Relaxed structures from a DFT study of Hf on Ga's site in GaAlSb2 (P-4m2)

They can include metastable forms and reference structures, such as a clean host or a free molecule. Learned potentials proposed many of the starting structures, and made any amorphous part.

A periodic cell (Al12Ga11HfSb24, charge +1), relaxed in r2SCAN+rVV10 with forces of up to 0.12 eV/Å left:
48
Lattice="-4.3383 -8.6766 -6.1288 4.3383 -8.6766 6.1288 -8.6766 4.3383 6.1288" pbc="T T T"
Hf -4.363 -8.666 -6.09
Al -6.556 -6.494 -3.039
Sb -2.194 -13.025 -1.529
Sb -6.502 -8.681 -1.538
Sb -2.172 -8.668 -1.54
Sb -6.515 -4.324 -1.527
Sb -2.181 -4.311 -1.521
Ga -4.334 -8.674 -0.014
Ga -4.349 -4.351 -0.005
Ga -8.639 -4.337 0.036
Sb -4.343 -10.843 1.494
Sb -0.026 -10.826 1.502
Sb -8.677 -6.524 1.514
Sb -4.346 -6.515 1.505
Sb -0.021 -6.531 1.496
Sb -8.681 -2.154 1.517
Sb -4.353 -2.182 1.506
Sb -0.007 -15.032 1.592
Sb -0.006 -2.308 1.581
Al -6.509 -10.821 3.023
Al -2.19 -10.849 3.049
Al -2.184 -6.501 3.046
Al -10.819 -6.515 3.086
Al -6.507 -6.508 3.051
Al -6.511 -2.177 3.055
Al -2.217 -2.189 3.087
Al -10.816 -2.142 3.09
Sb -6.434 -13.018 4.547
Sb 2.045 -8.672 4.534
Sb -6.507 -8.677 4.582
Sb -2.205 -8.676 4.568
Sb -2.198 -4.356 4.604
Sb -6.513 -4.344 4.585
Sb -6.494 -0.006 4.58
Ga -4.35 -8.677 6.114
Ga -0.088 -8.686 6.139
Ga -8.687 -8.613 6.07
Ga -8.677 -4.341 6.101
Ga -4.359 -4.347 6.124
Ga -0.028 -4.334 6.118
Ga -8.67 -0.063 6.071
Ga -4.334 -0.006 6.113
Sb -4.354 -6.515 7.632
Sb -0.012 -6.506 7.628
Sb -4.347 -2.175 7.629
Al -6.528 -6.532 9.145
Al -6.526 -2.133 9.144
Al -2.179 -6.537 9.155

A periodic cell (Al12Ga11HfSb24, charge -1), relaxed in r2SCAN+rVV10 with forces of up to 0.18 eV/Å left:
48
Lattice="-4.3383 -8.6766 -6.1288 4.3383 -8.6766 6.1288 -8.6766 4.3383 6.1288" pbc="T T T"
Al -2.225 -10.844 -3.126
Al -2.219 -6.462 -3.115
Al -6.589 -6.376 -3.017
Sb -2.235 -13.009 -1.599
Sb -6.517 -8.684 -1.626
Sb -2.232 -8.658 -1.602
Sb -2.225 -4.299 -1.584
Sb -6.517 -4.26 -1.465
Ga -0.061 -8.661 -0.058
Ga -4.39 -8.694 -0.03
Ga -4.334 -4.352 0.017
Ga -8.686 -4.318 0.024
Ga -2.904 -0.039 0.999
Sb -0.124 -10.836 1.431
Sb -0.115 -6.49 1.434
Sb -0.095 -14.969 1.538
Sb -4.356 -10.861 1.513
Sb -8.712 -6.527 1.482
Sb -4.344 -6.533 1.511
Sb -0.102 -2.295 1.519
Sb -8.719 -2.131 1.492
Sb -4.357 -2.225 1.555
Al -6.538 -10.868 3.042
Al -6.536 -6.516 3.021
Al -6.548 -2.17 3.042
Al -2.214 -10.746 3.118
Al -2.206 -6.637 3.125
Al -2.239 -2.323 3.132
Sb 1.955 -8.65 4.271
Sb -6.546 -13.024 4.641
Sb -6.475 -8.682 4.551
Sb -6.557 -4.349 4.57
Sb -6.512 0.002 4.565
Sb -2.204 -4.444 4.659
Sb -1.892 -8.696 4.753
Ga -4.222 -8.685 5.992
Ga -8.699 -8.596 5.99
Ga -8.716 -0.033 6.025
Hf 3.997 -8.622 6.122
Ga -4.397 -4.377 6.129
Ga -0.013 -4.369 6.145
Ga -4.317 -0.012 6.071
Sb -4.377 -6.562 7.606
Sb -4.356 -2.171 7.598
Sb -0.031 -6.515 7.66
Al -6.597 -6.557 9.03
Al -6.584 -2.081 9.022
Al -2.211 -6.497 9.173

A periodic cell (Al12Ga11HfSb24, charge -1, atomic moments summing to 1 μB), relaxed in r2SCAN+rVV10 with forces of up to 0.11 eV/Å left:
48
Lattice="-4.3383 -8.6766 -6.1288 4.3383 -8.6766 6.1288 -8.6766 4.3383 6.1288" pbc="T T T"
Al -2.152 -10.874 -3.029
Al -6.511 -6.481 -3.023
Sb -2.16 -13.047 -1.528
Sb -6.507 -8.672 -1.519
Sb -2.148 -8.663 -1.55
Sb -6.488 -4.318 -1.497
Sb -2.135 -4.304 -1.505
Ga -0.005 -13.03 0.005
Ga -8.672 -8.684 0.007
Ga -4.312 -8.658 -0.027
Ga -0.011 -8.672 0.003
Ga -8.653 -4.329 0.008
Ga -4.306 -4.327 0.01
Sb -0.021 -10.852 1.476
Sb -4.311 -10.826 1.474
Sb -8.68 -6.511 1.522
Sb -4.336 -6.507 1.52
Sb -0.022 -6.499 1.48
Sb -8.678 -2.159 1.524
Sb -4.332 -2.166 1.537
Sb 0.016 -15.105 1.624
Sb 0.009 -2.219 1.612
Al 2.131 -10.879 3.015
Al -6.465 -10.839 3.019
Al 2.128 -6.502 3.022
Al -2.166 -10.852 3.057
Al -6.513 -6.514 3.065
Al -2.166 -6.511 3.063
Al -6.509 -2.166 3.068
Al -2.17 -2.195 3.108
Al -10.816 -2.118 3.103
Sb -6.409 -13.017 4.514
Sb 2.029 -8.697 4.494
Sb -6.525 -8.689 4.584
Sb -2.207 -8.686 4.593
Sb -2.196 -4.363 4.628
Sb -6.517 -4.342 4.601
Sb -6.495 0.005 4.595
Ga -4.365 -8.678 6.118
Ga -0.046 -8.697 6.118
Hf 4.311 -8.66 6.106
Ga -4.358 -4.355 6.148
Ga 0.005 -4.346 6.118
Ga -8.651 0.025 6.149
Sb 0.029 -6.529 7.624
Sb -4.343 -6.526 7.654
Sb -4.344 -2.176 7.653
Al -2.129 -6.523 9.156

A periodic cell (Al12Ga11HfSb24, charge -3), relaxed in r2SCAN+rVV10 with forces of up to 0.19 eV/Å left:
48
Lattice="-4.3383 -8.6766 -6.1288 4.3383 -8.6766 6.1288 -8.6766 4.3383 6.1288" pbc="T T T"
Al -2.263 -10.808 -3.127
Al -2.285 -6.501 -3.144
Al -6.424 -6.366 -3.042
Sb -2.246 -12.99 -1.615
Sb -6.464 -8.649 -1.604
Sb -2.155 -8.646 -1.559
Sb -2.162 -4.364 -1.531
Sb -6.514 -4.244 -1.476
Ga -0.127 -12.995 -0.066
Ga -8.773 -4.321 -0.053
Ga -4.33 -8.675 -0.013
Ga -4.329 -4.3 0.024
Ga -0.018 -8.576 0.081
Ga 0.004 -4.362 0.105
Ga -3.085 -0.056 0.833
Sb -0.08 -15.208 1.343
Sb -0.088 -10.874 1.427
Sb -0.025 -2.011 1.377
Sb -4.31 -10.857 1.499
Sb -8.719 -6.495 1.479
Sb -4.285 -6.497 1.52
Sb -8.759 -2.139 1.471
Sb 0.265 -6.477 1.708
Sb -4.316 -2.236 1.666
Al -6.505 -10.886 3.004
Al -6.519 -6.514 3.013
Al -2.186 -10.73 3.114
Al -2.087 -6.635 3.081
Al -2.072 -2.269 3.101
Al -6.58 -2.16 3.053
Sb 1.19 -8.833 4.161
Sb -6.632 -8.69 4.536
Sb -6.67 -13.004 4.613
Sb -2.155 -4.438 4.612
Sb -6.569 -4.35 4.577
Sb -6.553 0.028 4.568
Sb -2.089 -8.678 4.78
Hf 3.572 -8.618 5.577
Ga -4.406 -8.684 5.973
Ga -4.32 0.03 6.03
Ga 0.011 -4.377 6.136
Ga -4.362 -4.328 6.082
Sb -4.372 -6.531 7.585
Sb -4.306 -2.131 7.554
Sb 0.043 -6.481 7.724
Al -6.576 -6.629 9.076
Al -2.191 -6.473 9.156
Al -5.924 -2.354 9.684

A periodic cell (Al12Ga11HfSb24, charge -3, atomic moments summing to 0.9 μB), relaxed in r2SCAN+rVV10 with forces of up to 0.14 eV/Å left:
48
Lattice="-4.3383 -8.6766 -6.1288 4.3383 -8.6766 6.1288 -8.6766 4.3383 6.1288" pbc="T T T"
Al -2.275 -10.839 -3.176
Al -2.299 -6.524 -3.134
Al -6.466 -6.375 -3.056
Sb -2.193 -13.011 -1.611
Sb -6.482 -8.657 -1.61
Sb -2.15 -8.692 -1.558
Sb -2.183 -4.368 -1.55
Sb -6.537 -4.264 -1.474
Ga -0.057 -12.988 -0.019
Ga -4.333 -8.678 -0.029
Ga -0.023 -4.383 0.044
Ga -8.792 -4.291 -0.041
Ga -4.337 -4.309 0.016
Ga 0.006 -8.696 0.078
Ga -3.065 -0.024 0.896
Sb -0.09 -2.069 1.329
Sb -0.096 -15.243 1.352
Sb -4.256 -10.862 1.476
Sb -8.704 -6.49 1.468
Sb -4.286 -6.51 1.512
Sb -8.757 -2.136 1.516
Sb 0.102 -10.902 1.577
Sb 0.165 -6.511 1.607
Sb -4.353 -2.242 1.648
Al -6.439 -10.873 3.003
Al -6.508 -6.502 3.014
Al -2.121 -10.769 3.093
Al -2.099 -6.635 3.096
Al -2.111 -2.27 3.079
Al -6.578 -2.153 3.073
Sb 1.02 -8.693 4.207
Sb -6.578 -8.681 4.535
Sb -6.698 -12.968 4.616
Sb -2.127 -4.424 4.601
Sb -6.545 -4.343 4.585
Sb -6.55 0.037 4.572
Sb -2.106 -8.707 4.772
Hf 3.481 -8.634 5.519
Ga -4.404 -8.677 6.033
Ga -4.326 0.028 6.037
Ga 0.037 -4.393 6.124
Ga -4.326 -4.342 6.072
Sb -4.337 -6.513 7.59
Sb -4.26 -2.147 7.555
Sb 0.002 -6.471 7.737
Al -2.198 -6.436 9.196
Al -6.325 -6.441 9.336
Al -6.186 -2.308 9.389

A periodic cell (Al12Ga11HfSb24, charge -2, atomic moments summing to 0.5 μB), relaxed in r2SCAN+rVV10 with forces of up to 0.14 eV/Å left:
48
Lattice="-4.3383 -8.6766 -6.1288 4.3383 -8.6766 6.1288 -8.6766 4.3383 6.1288" pbc="T T T"
Al -2.235 -10.871 -3.106
Al -2.232 -6.438 -3.098
Al -6.598 -6.365 -3.027
Sb -2.235 -13.038 -1.59
Sb -6.534 -8.671 -1.633
Sb -2.221 -8.658 -1.609
Sb -2.239 -4.284 -1.561
Sb -6.548 -4.258 -1.46
Ga -4.39 -8.679 -0.054
Ga -0.072 -8.677 -0.039
Ga -8.718 -4.303 0.027
Ga -4.363 -4.327 0.028
Ga -2.86 -0.028 0.931
Sb -0.132 -10.866 1.428
Sb -0.118 -6.484 1.428
Sb -4.362 -10.845 1.486
Sb -8.721 -6.516 1.493
Sb -4.354 -6.525 1.504
Sb -4.383 -2.183 1.535
Sb -8.73 -2.122 1.508
Sb -0.095 -14.998 1.561
Sb -0.102 -2.293 1.555
Al -6.53 -10.87 3.031
Al -6.541 -6.517 3.028
Al -2.229 -10.753 3.108
Al -2.212 -6.633 3.117
Al -2.26 -2.312 3.119
Al -6.553 -2.17 3.051
Sb 1.963 -8.659 4.252
Sb -6.555 -13.005 4.628
Sb -6.486 -8.688 4.555
Sb -6.564 -4.349 4.583
Sb -6.528 0.012 4.566
Sb -1.898 -8.7 4.737
Sb -2.216 -4.439 4.652
Ga -4.223 -8.685 5.989
Ga -8.707 -8.643 6.01
Ga -8.727 -0.006 6.043
Hf 4 -8.643 6.12
Ga -4.398 -4.378 6.138
Ga -0.021 -4.375 6.146
Ga -4.326 0.007 6.066
Sb -4.378 -6.567 7.611
Sb -0.039 -6.53 7.64
Sb -4.361 -2.156 7.59
Al -6.608 -6.556 9.029
Al -6.59 -2.102 9.017
Al -2.198 -6.474 9.177

A periodic cell (Al12Ga11HfSb24, atomic moments summing to 0.6 μB), relaxed in r2SCAN+rVV10:
48
Lattice="-4.3383 -8.6766 -6.1288 4.3383 -8.6766 6.1288 -8.6766 4.3383 6.1288" pbc="T T T"
Al -6.535 -6.492 -3.045
Sb -2.181 -13.03 -1.535
Sb -6.505 -8.68 -1.536
Sb -2.167 -8.666 -1.549
Sb -6.488 -4.325 -1.524
Sb -2.154 -4.31 -1.528
Ga -0.016 -12.989 -0.016
Ga -4.329 -8.669 -0.021
Ga -0.012 -8.681 -0.017
Ga -8.626 -4.334 0.015
Ga -4.321 -4.337 -0.007
Sb -4.334 -10.836 1.49
Sb -0.031 -10.834 1.488
Sb -8.68 -6.517 1.514
Sb -4.347 -6.509 1.506
Sb -0.03 -6.524 1.481
Sb -8.682 -2.161 1.52
Sb -4.35 -2.175 1.516
Sb -0.003 -15.084 1.587
Sb -0.006 -2.254 1.577
Al 2.132 -10.869 3.016
Al -6.498 -10.825 3.025
Al 2.128 -6.484 3.019
Al -2.181 -10.846 3.055
Al -10.832 -6.519 3.081
Al -6.514 -6.509 3.054
Al -2.182 -6.512 3.05
Al -6.515 -2.173 3.059
Al -2.197 -2.19 3.084
Al -10.826 -2.137 3.085
Sb -6.397 -13.013 4.534
Sb 2.003 -8.68 4.514
Sb -6.531 -8.677 4.581
Sb -2.232 -8.679 4.587
Sb -2.199 -4.359 4.606
Sb -6.522 -4.342 4.59
Sb -6.499 -0.005 4.588
Ga -4.38 -8.677 6.122
Ga -0.093 -8.688 6.129
Hf 4.304 -8.666 6.096
Ga -4.361 -4.35 6.13
Ga -0.016 -4.339 6.115
Ga -8.665 -0.023 6.116
Ga -4.336 -0.008 6.121
Sb -4.354 -6.515 7.646
Sb -0.004 -6.515 7.629
Sb -4.352 -2.178 7.641
Al -2.164 -6.531 9.164

A periodic cell (Al12Ga11HfSb24, charge -1), relaxed in r2SCAN+rVV10 with forces of up to 0.19 eV/Å left:
48
Lattice="-4.3383 -8.6766 -6.1288 4.3383 -8.6766 6.1288 -8.6766 4.3383 6.1288" pbc="T T T"
Sb -4.385 -7.102 -4.538
Al -2.269 -10.885 -3.158
Al -2.232 -6.519 -3.082
Al -6.462 -6.552 -3.009
Sb -2.137 -13.062 -1.6
Sb -2.17 -8.73 -1.567
Sb -6.519 -8.739 -1.478
Sb -6.479 -4.364 -1.501
Sb -2.127 -4.344 -1.541
Ga -4.318 -8.685 -0.011
Ga -8.694 -4.319 -0.017
Ga -4.286 -4.342 0.012
Ga -8.654 -8.712 0.098
Ga 0.025 -4.29 0.082
Ga 0.094 -13.096 0.284
Sb 0.016 -1.964 1.318
Sb -4.206 -10.909 1.431
Sb -0.071 -6.58 1.436
Sb -8.687 -6.492 1.537
Sb -4.321 -6.531 1.528
Sb 0.072 -10.833 1.588
Sb -8.663 -2.197 1.577
Sb -4.285 -2.197 1.566
Al -6.287 -10.922 3.027
Al 2.001 -6.61 3.031
Al -2.025 -2.183 3.018
Al -2.128 -10.868 3.109
Al -6.504 -6.503 3.053
Al -2.166 -6.544 3.098
Al -6.467 -2.164 3.096
Sb -6.363 -8.726 4.502
Sb -6.464 -4.352 4.632
Sb -2.124 -4.342 4.595
Sb -6.636 -12.995 4.724
Sb -2.098 -8.698 4.656
Sb -6.473 -0.012 4.657
Sb 2.339 -8.641 4.756
Hf -8.637 -10.856 4.881
Ga 0.062 -4.453 6.109
Ga -8.69 -4.428 6.072
Ga -4.276 -8.723 6.173
Ga 0.089 -8.684 6.191
Ga -4.278 -4.375 6.172
Sb -4.295 -6.539 7.691
Sb 0.019 -6.531 7.734
Sb -4.323 -2.23 7.769
Al -2.153 -6.476 9.279
Al -6.43 -6.442 9.278

A periodic cell (Al12Ga11HfSb24, charge -2, atomic moments summing to 0.5 μB), relaxed in r2SCAN+rVV10 with forces of up to 0.17 eV/Å left:
48
Lattice="-4.3383 -8.6766 -6.1288 4.3383 -8.6766 6.1288 -8.6766 4.3383 6.1288" pbc="T T T"
Al -2.201 -10.872 -3.095
Al -2.217 -6.446 -3.093
Al -6.543 -6.368 -2.992
Sb -2.218 -13.04 -1.58
Sb -6.494 -8.668 -1.605
Sb -2.207 -8.654 -1.593
Sb -2.229 -4.272 -1.56
Sb -6.549 -4.235 -1.456
Ga -4.361 -8.681 -0.016
Ga -0.06 -8.664 -0.02
Ga -8.749 -4.302 0
Ga -4.363 -4.31 0.023
Ga -2.924 -0.083 0.859
Sb -0.127 -10.856 1.445
Sb -0.098 -6.464 1.437
Sb -4.352 -10.869 1.491
Sb -8.71 -6.511 1.48
Sb -4.332 -6.505 1.504
Sb -0.038 -2.252 1.543
Sb -8.735 -2.12 1.489
Sb -0.076 -15.032 1.561
Sb -4.349 -2.209 1.585
Al -6.524 -10.9 3.039
Al -6.529 -6.529 3.022
Al -6.557 -2.182 3.043
Al -2.234 -10.73 3.12
Al -2.202 -6.633 3.124
Al -2.184 -2.291 3.127
Sb 1.872 -8.64 4.246
Sb -6.599 -13.041 4.617
Sb -6.53 -8.706 4.557
Sb -6.561 -4.361 4.58
Sb -2.195 -4.44 4.647
Sb -6.524 0.002 4.558
Sb -1.937 -8.691 4.759
Ga -4.269 -8.688 5.967
Ga -8.725 -8.65 6.047
Hf 3.949 -8.632 6.087
Ga -4.386 -4.389 6.124
Ga -0.01 -4.4 6.144
Ga -8.721 0.015 6.053
Ga -4.317 0.004 6.056
Sb -4.367 -6.582 7.601
Sb -4.337 -2.163 7.571
Sb 0.022 -6.541 7.66
Al -6.586 -6.536 9.037
Al -6.548 -2.091 9.009
Al -2.165 -6.495 9.149

A periodic cell (Al24Ga23HfSb48, charge +1), relaxed in r2SCAN+rVV10 with forces of up to 0.11 eV/Å left:
96
Lattice="8.6766 0 -12.2576 4.3383 13.0149 -6.1288 8.6766 4.3383 12.2576" pbc="T T T"
Sb 10.842 8.666 -13.765
Sb 10.847 13.019 -13.772
Sb 15.179 13.018 -13.774
Hf 8.669 0.004 -12.248
Ga 13.016 8.679 -12.248
Ga 13.015 13.015 -12.246
Sb 17.335 15.179 -10.751
Sb 8.677 2.299 -10.666
Sb 8.677 6.537 -10.72
Sb 13.018 6.51 -10.731
Sb 8.687 10.847 -10.742
Sb 13.016 10.847 -10.731
Al 10.882 2.191 -9.153
Al 10.853 6.52 -9.191
Al 10.848 10.853 -9.192
Al 15.185 10.852 -9.192
Sb 6.52 8.671 -7.654
Sb 10.846 8.689 -7.654
Sb 15.187 8.685 -7.654
Sb 6.62 13.021 -7.707
Sb 10.873 13.023 -7.655
Sb 15.188 13.018 -7.651
Sb 6.507 4.356 -7.638
Sb 10.849 4.363 -7.636
Ga 8.678 4.341 -6.118
Ga 13.023 4.348 -6.121
Ga 8.686 8.674 -6.127
Ga 13.019 8.692 -6.141
Ga 8.751 13.024 -6.089
Ga 13.029 13.021 -6.12
Ga 17.349 13.01 -6.128
Sb 4.349 2.173 -4.616
Sb 8.675 2.171 -4.603
Sb 4.34 6.485 -4.597
Sb 8.674 6.512 -4.601
Sb 13.001 6.527 -4.617
Sb 8.687 10.839 -4.6
Sb 17.346 10.846 -4.606
Sb 13.012 10.851 -4.609
Sb 13.01 15.19 -4.604
Sb 17.34 15.174 -4.599
Sb 4.337 10.727 -4.54
Al 6.508 2.178 -3.062
Al 10.842 2.168 -3.061
Al 6.511 6.513 -3.058
Al 10.842 6.521 -3.061
Al 15.172 6.552 -3.099
Al 10.854 10.849 -3.056
Al 15.177 10.859 -3.07
Al 19.515 10.857 -3.073
Al 15.172 15.189 -3.058
Al 6.543 10.838 -3.03
Al 19.483 15.175 -3.029
Sb 15.056 4.343 -1.588
Sb 6.504 4.343 -1.522
Sb 10.808 4.345 -1.533
Sb 2.177 4.355 -1.528
Sb 6.513 8.67 -1.505
Sb 10.84 8.682 -1.517
Sb 15.171 8.693 -1.526
Sb 10.846 13.02 -1.524
Sb 15.18 13.02 -1.523
Ga 8.659 4.343 0.011
Ga 12.927 4.338 0.035
Ga 4.343 4.35 0
Ga 8.68 8.675 0.014
Ga 13.007 8.686 0.002
Ga 17.349 8.761 -0.036
Ga 8.68 13.008 -0.006
Ga 13.012 13.013 -0.004
Ga 17.345 13.023 -0.004
Sb 4.348 2.189 1.532
Sb 8.673 6.508 1.531
Sb 13.003 6.519 1.527
Sb 8.672 10.848 1.522
Sb 13.009 10.851 1.522
Sb 13.012 15.186 1.512
Al 10.83 15.151 3.027
Al 15.189 15.154 3.033
Al 6.515 2.178 3.076
Al 6.507 6.516 3.07
Al 10.837 6.513 3.071
Al 15.144 6.523 3.099
Al 10.84 10.842 3.058
Al 15.175 10.845 3.058
Sb 6.508 4.349 4.611
Sb 10.85 4.344 4.605
Sb 10.842 8.681 4.607
Sb 10.833 13.009 4.599
Ga 8.681 4.341 6.12
Ga 13.011 4.339 6.129
Ga 8.675 8.683 6.125
Ga 13.008 8.673 6.124
Ga 13.012 12.941 6.092
Sb 8.676 6.509 7.642
Al 10.853 6.547 9.161

A periodic cell (Al24Ga23HfSb48, charge -1), relaxed in r2SCAN+rVV10:
96
Lattice="8.6766 0 -12.2576 4.3383 13.0149 -6.1288 8.6766 4.3383 12.2576" pbc="T T T"
Al 10.833 6.524 -15.304
Al 10.819 10.738 -15.251
Sb 10.862 13.025 -13.824
Sb 15.162 13.017 -13.832
Sb 10.854 8.626 -13.675
Ga 13.014 13.045 -12.271
Ga 13.05 8.666 -12.213
Sb 17.293 15.157 -10.78
Sb 8.654 2.35 -10.681
Sb 8.659 6.549 -10.709
Sb 13.04 6.493 -10.71
Sb 8.665 10.884 -10.739
Sb 13.029 10.87 -10.741
Al 10.861 2.211 -9.194
Al 6.492 6.504 -9.17
Al 10.851 6.518 -9.196
Al 6.502 10.885 -9.182
Al 10.847 10.879 -9.217
Al 15.197 10.882 -9.196
Al 6.477 2.285 -9.137
Sb 6.53 8.694 -7.666
Sb 10.835 8.709 -7.687
Sb 15.195 8.696 -7.673
Sb 10.873 13.037 -7.662
Sb 15.201 13.068 -7.681
Sb 6.511 4.395 -7.557
Sb 10.854 4.364 -7.633
Sb 6.477 13.017 -7.573
Ga 4.362 0.017 -6.159
Ga 13.004 8.707 -6.176
Ga 17.365 13.031 -6.152
Ga 8.696 4.374 -6.081
Ga 13.036 4.355 -6.118
Ga 8.691 8.673 -6.123
Ga 8.708 13.023 -6.138
Ga 13.046 13.045 -6.135
Sb 4.326 2.16 -4.603
Sb 8.7 2.185 -4.594
Sb 4.319 6.497 -4.591
Sb 8.714 6.533 -4.563
Sb 12.96 6.561 -4.644
Sb 4.306 10.703 -4.558
Sb 8.688 10.851 -4.614
Sb 13.014 10.863 -4.631
Sb 17.366 10.86 -4.627
Sb 13.024 15.233 -4.645
Sb 17.37 15.162 -4.591
Al 15.165 6.602 -3.184
Al 2.158 2.139 -3.05
Al 6.511 2.192 -3.081
Al 6.51 6.513 -3.072
Al 6.514 10.821 -3.077
Al 10.858 10.836 -3.068
Al 15.188 10.865 -3.097
Al 15.185 15.211 -3.093
Al 10.842 2.31 -3.001
Al 10.859 6.389 -2.981
Sb 15 4.352 -1.845
Sb 15.195 8.705 -1.55
Sb 15.192 13.033 -1.556
Sb 2.187 4.336 -1.539
Sb 6.527 4.35 -1.531
Sb 6.523 8.671 -1.511
Sb 10.861 8.652 -1.55
Sb 10.854 13.019 -1.544
Sb 11.142 4.339 -1.328
Ga 8.794 4.345 -0.137
Ga 8.656 13.01 -0.056
Ga 4.361 4.348 -0.015
Hf 17.015 4.36 0.031
Ga 8.707 8.668 -0.003
Ga 13.027 8.678 -0.022
Ga 17.369 8.783 -0.036
Ga 13.036 13.009 -0.027
Ga 17.322 13.04 0.027
Ga 14.43 4.336 0.941
Sb 4.349 2.181 1.515
Sb 8.686 6.477 1.482
Sb 13.03 6.537 1.525
Sb 13.028 10.846 1.504
Sb 8.675 10.855 1.495
Sb 13.037 15.176 1.489
Al 10.821 15.117 2.942
Al 6.533 2.177 3.044
Al 10.849 6.507 3.03
Al 10.848 10.853 3.029
Al 6.548 6.508 3.062
Sb 6.52 4.339 4.601
Sb 10.861 4.353 4.588
Sb 10.857 8.684 4.568
Sb 10.853 13.015 4.576
Ga 8.694 4.342 6.112
Ga 8.701 8.696 6.098
Ga 13.028 12.946 6.089
Ga 12.985 8.677 6.155
Sb 8.698 6.528 7.615

A periodic cell (Al24Ga23HfSb48, atomic moments summing to 0.6 μB), relaxed in r2SCAN+rVV10:
96
Lattice="8.6766 0 -12.2576 4.3383 13.0149 -6.1288 8.6766 4.3383 12.2576" pbc="T T T"
Sb 10.843 8.666 -13.771
Sb 10.852 13.017 -13.786
Sb 15.177 13.017 -13.793
Ga 8.674 4.41 -12.255
Ga 8.677 8.695 -12.261
Ga 13.02 8.679 -12.255
Ga 13.018 13.014 -12.257
Sb 17.333 15.174 -10.752
Sb 8.678 2.29 -10.673
Sb 13.018 6.511 -10.733
Sb 8.68 6.554 -10.724
Sb 13.021 10.847 -10.734
Sb 8.691 10.854 -10.744
Al 10.871 2.195 -9.169
Al 10.852 6.524 -9.192
Al 6.525 10.828 -9.212
Al 10.853 10.856 -9.194
Al 15.191 10.85 -9.194
Sb 10.845 8.692 -7.654
Sb 15.186 8.684 -7.652
Sb 6.636 13.02 -7.706
Sb 10.897 13.024 -7.656
Sb 15.201 13.017 -7.652
Sb 6.505 4.357 -7.646
Sb 10.86 4.362 -7.641
Sb 6.516 8.674 -7.65
Ga 4.344 0.003 -6.134
Ga 4.34 4.328 -6.133
Ga 8.681 4.34 -6.131
Ga 13.023 4.349 -6.116
Ga 4.345 8.615 -6.129
Ga 8.683 8.679 -6.126
Ga 13.013 8.697 -6.141
Ga 8.757 13.021 -6.116
Ga 13.045 13.026 -6.125
Ga 17.363 13.013 -6.128
Sb 4.353 2.171 -4.617
Sb 8.677 2.17 -4.612
Sb 4.339 6.471 -4.601
Sb 8.674 6.509 -4.609
Sb 12.995 6.533 -4.617
Sb 8.69 10.845 -4.601
Sb 17.349 10.848 -4.603
Sb 13.016 10.857 -4.609
Sb 13.012 15.192 -4.6
Sb 17.342 15.18 -4.603
Sb 4.338 10.735 -4.546
Al 2.187 2.195 -3.086
Al 6.514 2.177 -3.064
Al 10.838 2.17 -3.063
Al 6.508 6.509 -3.064
Al 10.836 6.517 -3.06
Al 15.159 6.542 -3.086
Al 10.854 10.848 -3.059
Al 15.179 10.853 -3.063
Al 15.179 15.188 -3.058
Al 6.532 10.83 -3.046
Al 19.498 15.17 -3.044
Sb 15.046 4.341 -1.592
Sb 2.164 4.348 -1.522
Sb 6.487 4.344 -1.522
Sb 10.787 4.342 -1.53
Sb 6.519 8.667 -1.51
Sb 10.847 8.681 -1.515
Sb 15.18 8.69 -1.519
Sb 10.846 13.017 -1.52
Sb 15.179 13.02 -1.518
Ga 4.328 4.343 0.005
Ga 8.64 4.342 0.006
Ga 12.932 4.336 0.003
Hf 17.343 4.344 -0.004
Ga 8.682 8.669 0.013
Ga 13.014 8.677 0.007
Ga 8.667 13.008 -0.016
Ga 13.012 13.016 0.008
Sb 4.35 2.18 1.531
Sb 8.671 6.504 1.534
Sb 13.003 6.507 1.528
Sb 8.678 10.847 1.517
Sb 13.011 10.847 1.527
Sb 13.014 15.188 1.529
Al 10.821 15.159 3.038
Al 6.512 2.175 3.076
Al 6.505 6.513 3.072
Al 10.84 6.51 3.072
Al 15.16 6.527 3.085
Al 10.841 10.845 3.066
Al 15.183 10.854 3.06
Sb 6.512 4.345 4.613
Sb 10.848 4.342 4.61
Sb 10.841 8.677 4.611
Sb 10.851 13.009 4.607
Ga 8.681 4.34 6.134
Ga 8.674 8.676 6.137
Sb 8.674 6.507 7.66
Al 10.844 10.846 9.189

A periodic cell (Al12Ga11HfSb24, charge +1), relaxed in HSE06:
48
Lattice="-4.3383 -8.6766 -6.1288 4.3383 -8.6766 6.1288 -8.6766 4.3383 6.1288" pbc="T T T"
Hf -4.36 -8.667 -6.102
Al -6.557 -6.498 -3.042
Sb -2.193 -13.022 -1.534
Sb -6.504 -8.678 -1.539
Sb -2.177 -8.671 -1.543
Sb -6.517 -4.33 -1.529
Sb -2.182 -4.314 -1.526
Ga -4.338 -8.672 -0.013
Ga -8.643 -4.339 0.038
Ga -4.349 -4.346 -0.002
Sb -4.338 -10.841 1.5
Sb -0.025 -10.831 1.501
Sb -8.677 -6.527 1.519
Sb -4.346 -6.511 1.508
Sb -0.016 -6.521 1.503
Sb -8.682 -2.154 1.518
Sb -4.35 -2.18 1.514
Sb -0.005 -15.045 1.596
Sb -0.011 -2.297 1.583
Al -6.51 -10.819 3.018
Al -2.183 -6.504 3.047
Al -2.185 -10.849 3.053
Al -10.821 -6.513 3.082
Al -6.507 -6.507 3.052
Al -6.513 -2.178 3.054
Al -2.216 -2.185 3.091
Al -10.815 -2.147 3.09
Sb -6.431 -13.013 4.537
Sb 2.055 -8.677 4.53
Sb -6.51 -8.679 4.575
Sb -2.206 -8.677 4.572
Sb -2.199 -4.356 4.599
Sb -6.519 -4.343 4.583
Sb -6.494 -0.009 4.577
Ga -4.356 -8.674 6.116
Ga -0.08 -8.687 6.138
Ga -8.687 -8.622 6.069
Ga -8.682 -4.336 6.105
Ga -4.363 -4.348 6.12
Ga -0.028 -4.331 6.117
Ga -8.672 -0.054 6.07
Ga -4.335 -0.008 6.116
Sb -4.351 -6.512 7.639
Sb -0.014 -6.506 7.628
Sb -4.349 -2.178 7.631
Al -6.527 -6.534 9.145
Al -6.521 -2.136 9.15
Al -2.176 -6.538 9.158
